DFT results

PET-OMat-S (machine-learned potential) gives W₃Se₄ [P6₃/m] a bulk modulus B of 66 GPa.
PBEsol predicts that Ba₅Si [P4/mmm] has a bulk modulus B of 12 GPa.
SevenNet-0+D3(BJ) (machine-learned potential) predicts that GaInLu₂C₂O₂ [P3m1] has a bulk modulus B of 152 GPa.
r2SCAN gives Au₃Cr [I4/mmm] a bulk modulus B of 142 GPa.
PBEsol gives PtSi [C2/m] a bulk modulus B of 180 GPa.
SevenNet-0+D3(BJ) (machine-learned potential) predicts that ordered Cs₁.₅Rb₀.₅Se [I4̄2d] has a bulk modulus B of 14 GPa.
BLYP predicts that ordered Cd₀.₂₅Hg₀.₇₅S [P4̄3m] has a bulk modulus B of 42 GPa.
EAM (force field) gives NiPt₂Pd₃Fe₂ [Pmm2] a bulk modulus B of 190 GPa.
PET-OMat-S (machine-learned potential) predicts that Hf₃V₃GeSi₂ [P6̄2m] has a bulk modulus B of 144 GPa.
Stillinger-Weber (force field) gives Cd4S3Te [Pm] a bulk modulus B of 56 GPa.
PET-OMat-S (machine-learned potential) gives FeGe2 [C2/m] a bulk modulus B of 127 GPa.
MACE-MPA-0 (machine-learned potential) predicts that PdGdMg₂ [I4/mmm] (remark: doubtful) has a bulk modulus B of 64 GPa.
r2SCAN gives CaB₂O₄ [Cccm] a bulk modulus B of 118 GPa.
PET-OMAD-S+D3(BJ) (machine-learned potential) predicts that Sn₂Hf₂S₇Se [P3m1] has a bulk modulus B of 47 GPa.
r2SCAN gives Ca2BO3F [R-3c] a bulk modulus B of 56 GPa.
HSE06 predicts that Cs2Rb2Mg4Sb3As [I4mm] (on the lattice of Cs2K2Mg4Sb3As) has a bulk modulus B of 21 GPa.
PBEsol predicts that CoScC₂ [Amm2] has a bulk modulus B of 197 GPa.
r²SCAN+D3(BJ) gives Al3InS4F4 [P3m1] a bulk modulus B of 37 GPa.
PBEsol gives Y₃Te₂Se₂ [C2/m] a bulk modulus B of 49 GPa.
LDA predicts that NiSi2 [Fm-3m] has a bulk modulus B of 165 GPa.
SevenNet-0 (machine-learned potential) gives Ni5Li2Sn [I4/mmm] (remark: doubtful: it relaxed to a cell whose proportions differ from the given one's by over 8%) a bulk modulus B of 138 GPa.
r2SCAN predicts that RuTa₂Ge₂ [P4/mbm] has a bulk modulus B of 210 GPa.
PET-OMat-S (machine-learned potential) predicts that AuTa [P4/mmm] has a bulk modulus B of 192 GPa.
r2SCAN predicts that La3CuPbS7 [P63] has a bulk modulus B of 49 GPa.
HSE06 predicts that InFeRuTa [F4̄3m] has a bulk modulus B of 230 GPa.
r2SCAN predicts that AgNi [Pmma] (remark: doubtful) has a bulk modulus B of 138 GPa.
LDA gives AlAg₄Sc₅ [P4/mmm] a bulk modulus B of 98 GPa.
vdW-DF3-opt1 predicts that BaPbBr [R-3m] has a bulk modulus B of 31 GPa.
PBEsol gives CrAl [Fd-3m] a bulk modulus B of 142 GPa.
PET-OMat-S (machine-learned potential) predicts that Ga₃CoSc₃Ge₂ [P6̄2m] has a bulk modulus B of 94 GPa.
PET-OMat-S+D3(BJ) (machine-learned potential) gives LiTaIrAl [F-43m] a bulk modulus B of 192 GPa.
PBEsol gives Mg₄CdSeTe₄ [Imm2] a bulk modulus B of 39 GPa.